Q: What does DFT-r2SCAN give for Sr2AlRhO6 in P6_3mc (remark: only rough, in a semimetal)?
A: The ratio of the second-largest to the largest principal plasma energy is 1.

Q: What does DFT-r2SCAN give for Mg8Ti4C2O9N in P-3m1?
A: The ratio of the second-largest to the largest principal plasma energy is 1, the flat-surface absorptance averaged over the solar spectrum is 63 %, the visible light transmittance of a film 200 nm thick is 11 %, the −Re(ε)/Im(ε) at a wavelength of 555 nm is 0.00, the reflectivity R(λ = 555 nm) is 7 % and the reflectance contrast between polarisations at 555 nm is 5 points.

Q: What does DFT-r2SCAN give for Ni2SbTe2 in P6_3/mmc?
A: The ratio of the second-largest to the largest principal plasma energy is 1, the flat-surface absorptance averaged over the solar spectrum is 44 %, the visible light transmittance of a film 10 nm thick is 22 %, the −Re(ε)/Im(ε) at a wavelength of 633 nm is 0.00, the reflectivity R(λ = 633 nm) is 56 % and the reflectance contrast between polarisations at 633 nm is 14 points.

Q: What does DFT-r2SCAN give for Rh2Ir in P6_3/mmc?
A: The ratio of the second-largest to the largest principal plasma energy is 1, the flat-surface absorptance averaged over the solar spectrum is 19 %, the visible light transmittance of a film 10 nm thick is 10 %, the −Re(ε)/Im(ε) at a wavelength of 633 nm is 0.95, the reflectivity R(λ = 633 nm) is 80 % and the reflectance contrast between polarisations at 633 nm is 5 points.

Task: estimate the DFT-r2SCAN result for Cu21OTe16 in Pm.
Answer: ratio of the second-largest to the largest principal plasma energy 0.89, flat-surface absorptance averaged over the solar spectrum 52 %, visible light transmittance of a film 10 nm thick 58 %, −Re(ε)/Im(ε) at a wavelength of 633 nm 0.00, reflectivity R(λ = 633 nm) 24 % and reflectance contrast between polarisations at 633 nm 7 points

Q: What does r2SCAN+rVV10 give for AgCuZnAlSe4 in P3m1?
A: The ratio of the second-largest to the largest principal plasma energy is 1, the flat-surface absorptance averaged over the solar spectrum is 74 %, the visible light transmittance of a film 10 nm thick is 72 %, the −Re(ε)/Im(ε) at a wavelength of 1064 nm is 0.00, the reflectivity R(λ = 1064 nm) is 22 % and the reflectance contrast between polarisations at 1064 nm is 13 points.

Q: What does DFT-r2SCAN give for Sr7LaPt2 in Cmmm?
A: The ratio of the second-largest to the largest principal plasma energy is 0.93, the flat-surface absorptance averaged over the solar spectrum is 38 %, the visible light transmittance of a film 10 nm thick is 59 %, the −Re(ε)/Im(ε) at a wavelength of 633 nm is 1.27, the reflectivity R(λ = 633 nm) is 69 % and the reflectance contrast between polarisations at 633 nm is 4 points.

Task: estimate the DFT-r2SCAN result for TbRe2 in P63/mmc.
Answer: ratio of the second-largest to the largest principal plasma energy 0.90, flat-surface absorptance averaged over the solar spectrum 36 %, visible light transmittance of a film 10 nm thick 17 %, −Re(ε)/Im(ε) at a wavelength of 800 nm 0.15, reflectivity R(λ = 800 nm) 66 % and reflectance contrast between polarisations at 800 nm 10 points

Task: estimate the DFT-r2SCAN result for Mg2Au in P4/nmm.
Answer: ratio of the second-largest to the largest principal plasma energy 0.96, flat-surface absorptance averaged over the solar spectrum 18 %, visible light transmittance of a film 10 nm thick 27 %, −Re(ε)/Im(ε) at a wavelength of 300 nm 1.91, reflectivity R(λ = 300 nm) 69 % and reflectance contrast between polarisations at 300 nm 6 points

Q: What does DFT-r2SCAN give for LaSiI in P-3m1?
A: The ratio of the second-largest to the largest principal plasma energy is 1, the flat-surface absorptance averaged over the solar spectrum is 55 %, the visible light transmittance of a film 200 nm thick is 1 %, the −Re(ε)/Im(ε) at a wavelength of 555 nm is 0.00, the reflectivity R(λ = 555 nm) is 28 % and the reflectance contrast between polarisations at 555 nm is 9 points.

Task: estimate the DFT-r2SCAN result for Sc2PdAu3 in P4mm.
Answer: ratio of the second-largest to the largest principal plasma energy 1, flat-surface absorptance averaged over the solar spectrum 52 % and a* minus b* in the CIE L*a*b* colour space -6.0

Task: estimate the DFT-r2SCAN result for Y7Cu2P3S5 in P3m1.
Answer: ratio of the second-largest to the largest principal plasma energy 1, flat-surface absorptance averaged over the solar spectrum 52 %, visible light transmittance of a film 10 nm thick 59 %, −Re(ε)/Im(ε) at a wavelength of 633 nm 0.00, reflectivity R(λ = 633 nm) 33 % and reflectance contrast between polarisations at 633 nm 18 points

Task: estimate the DFT-r2SCAN result for CaCu4Au in F-43m.
Answer: ratio of the second-largest to the largest principal plasma energy 1, flat-surface absorptance averaged over the solar spectrum 33 %, visible light transmittance of a film 10 nm thick 32 %, −Re(ε)/Im(ε) at a wavelength of 633 nm 0.46, reflectivity R(λ = 633 nm) 60 % and reflectance contrast between polarisations at 633 nm 0 points

Q: What does DFT-r2SCAN give for Nd3GeS2 in Immm?
A: The ratio of the second-largest to the largest principal plasma energy is 0.91, the flat-surface absorptance averaged over the solar spectrum is 61 %, the visible light transmittance of a film 10 nm thick is 48 %, the −Re(ε)/Im(ε) at a wavelength of 633 nm is 0.00, the reflectivity R(λ = 633 nm) is 33 % and the reflectance contrast between polarisations at 633 nm is 4 points.

Q: What does DFT-r2SCAN give for Sr7LaTa6V2O24 in R3?
A: The ratio of the second-largest to the largest principal plasma energy is 1, the flat-surface absorptance averaged over the solar spectrum is 71 %, the visible light transmittance of a film 200 nm thick is 6 %, the −Re(ε)/Im(ε) at a wavelength of 555 nm is 0.00, the reflectivity R(λ = 555 nm) is 9 % and the reflectance contrast between polarisations at 555 nm is 4 points.

Q: What does DFT-r2SCAN give for TbDyTe2 in R-3m?
A: The ratio of the second-largest to the largest principal plasma energy is 1, the flat-surface absorptance averaged over the solar spectrum is 41 %, the visible light transmittance of a film 10 nm thick is 74 %, the −Re(ε)/Im(ε) at a wavelength of 532 nm is 0.09, the reflectivity R(λ = 532 nm) is 25 % and the reflectance contrast between polarisations at 532 nm is 0 points.

Task: estimate the DFT-r2SCAN result for W3Be4C5 in P-6m2 (remark: only rough, in a semimetal).
Answer: ratio of the second-largest to the largest principal plasma energy 1

Q: What does DFT-r2SCAN give for Cu10Si3 in P-43m?
A: The ratio of the second-largest to the largest principal plasma energy is 1, the flat-surface absorptance averaged over the solar spectrum is 31 %, the visible light transmittance of a film 10 nm thick is 19 %, the −Re(ε)/Im(ε) at a wavelength of 633 nm is 0.55, the reflectivity R(λ = 633 nm) is 69 % and the reflectance contrast between polarisations at 633 nm is 0 points.

Q: What does DFT-r2SCAN give for Dy3NiGe2 in Pnma?
A: The ratio of the second-largest to the largest principal plasma energy is 0.68, the flat-surface absorptance averaged over the solar spectrum is 51 %, the visible light transmittance of a film 10 nm thick is 29 %, the −Re(ε)/Im(ε) at a wavelength of 800 nm is 0.00, the reflectivity R(λ = 800 nm) is 51 % and the reflectance contrast between polarisations at 800 nm is 9 points.

Task: estimate the r2SCAN+rVV10 result for Ta2As in P4/nmm.
Answer: ratio of the second-largest to the largest principal plasma energy 1, flat-surface absorptance averaged over the solar spectrum 44 %, visible light transmittance of a film 10 nm thick 20 %, −Re(ε)/Im(ε) at a wavelength of 633 nm 0.00, reflectivity R(λ = 633 nm) 51 % and reflectance contrast between polarisations at 633 nm 2 points

Task: estimate the DFT-r2SCAN result for NiCu3Ga4Al4 in I-42m.
Answer: ratio of the second-largest to the largest principal plasma energy 1, flat-surface absorptance averaged over the solar spectrum 27 %, visible light transmittance of a film 10 nm thick 42 %, −Re(ε)/Im(ε) at a wavelength of 633 nm 0.64, reflectivity R(λ = 633 nm) 54 % and reflectance contrast between polarisations at 633 nm 2 points

Task: estimate the DFT-r2SCAN result for Li2ScZr4Se8 in C2/m.
Answer: ratio of the second-largest to the largest principal plasma energy 0.98, flat-surface absorptance averaged over the solar spectrum 61 %, visible light transmittance of a film 200 nm thick 3 %, −Re(ε)/Im(ε) at a wavelength of 555 nm 0.00, reflectivity R(λ = 555 nm) 20 % and reflectance contrast between polarisations at 555 nm 6 points

Q: What does DFT-r2SCAN give for Sr2Cd17 in R-3m?
A: The ratio of the second-largest to the largest principal plasma energy is 0.96, the flat-surface absorptance averaged over the solar spectrum is 23 %, the visible light transmittance of a film 10 nm thick is 19 %, the −Re(ε)/Im(ε) at a wavelength of 633 nm is 0.98, the reflectivity R(λ = 633 nm) is 77 % and the reflectance contrast between polarisations at 633 nm is 1 points.

Task: estimate the DFT-r2SCAN result for PdAl3O6H2 in P-3m1.
Answer: ratio of the second-largest to the largest principal plasma energy 1, flat-surface absorptance averaged over the solar spectrum 76 %, visible light transmittance of a film 200 nm thick 17 %, −Re(ε)/Im(ε) at a wavelength of 555 nm 0.00, reflectivity R(λ = 555 nm) 11 % and reflectance contrast between polarisations at 555 nm 5 points

Q: What does r2SCAN+rVV10 give for Y4BiPdTe3 in R3m?
A: The ratio of the second-largest to the largest principal plasma energy is 1, the flat-surface absorptance averaged over the solar spectrum is 56 %, the visible light transmittance of a film 10 nm thick is 56 %, the −Re(ε)/Im(ε) at a wavelength of 633 nm is 0.00, the reflectivity R(λ = 633 nm) is 22 % and the reflectance contrast between polarisations at 633 nm is 2 points.

Task: estimate the DFT-r2SCAN result for LiCd2 in Immm.
Answer: ratio of the second-largest to the largest principal plasma energy 0.98, flat-surface absorptance averaged over the solar spectrum 25 %, visible light transmittance of a film 10 nm thick 22 %, −Re(ε)/Im(ε) at a wavelength of 633 nm 0.72, reflectivity R(λ = 633 nm) 69 % and reflectance contrast between polarisations at 633 nm 19 points

Task: estimate the DFT-r2SCAN result for SrPd2Al2 in I4/mmm.
Answer: ratio of the second-largest to the largest principal plasma energy 1, flat-surface absorptance averaged over the solar spectrum 25 %, visible light transmittance of a film 10 nm thick 50 %, −Re(ε)/Im(ε) at a wavelength of 633 nm 1.79, reflectivity R(λ = 633 nm) 78 % and reflectance contrast between polarisations at 633 nm 0 points

Task: estimate the DFT-r2SCAN result for Zr2CN in I4_1/amd.
Answer: ratio of the second-largest to the largest principal plasma energy 1, flat-surface absorptance averaged over the solar spectrum 43 %, visible light transmittance of a film 10 nm thick 67 %, −Re(ε)/Im(ε) at a wavelength of 633 nm 0.38, reflectivity R(λ = 633 nm) 38 % and reflectance contrast between polarisations at 633 nm 8 points

Task: estimate the DFT-r2SCAN result for Li2AuSn2 in I4_1/amd.
Answer: ratio of the second-largest to the largest principal plasma energy 1, flat-surface absorptance averaged over the solar spectrum 24 %, visible light transmittance of a film 10 nm thick 23 %, −Re(ε)/Im(ε) at a wavelength of 633 nm 0.74, reflectivity R(λ = 633 nm) 68 % and reflectance contrast between polarisations at 633 nm 0 points

Task: estimate the DFT-r2SCAN result for CsNaFe4As4 in P4/mmm.
Answer: ratio of the second-largest to the largest principal plasma energy 1, flat-surface absorptance averaged over the solar spectrum 64 %, visible light transmittance of a film 10 nm thick 50 %, −Re(ε)/Im(ε) at a wavelength of 555 nm 0.00, reflectivity R(λ = 555 nm) 30 % and reflectance contrast between polarisations at 555 nm 4 points

Task: estimate the r2SCAN+rVV10 result for Ca2In2N in R-3m.
Answer: ratio of the second-largest to the largest principal plasma energy 1, flat-surface absorptance averaged over the solar spectrum 36 %, visible light transmittance of a film 10 nm thick 42 %, −Re(ε)/Im(ε) at a wavelength of 1064 nm 0.00, reflectivity R(λ = 1064 nm) 57 % and reflectance contrast between polarisations at 1064 nm 28 points

Q: What does DFT-r2SCAN give for famatinite Cu3SbS4 (remark: only rough, in a semimetal)?
A: The ratio of the second-largest to the largest principal plasma energy is 1.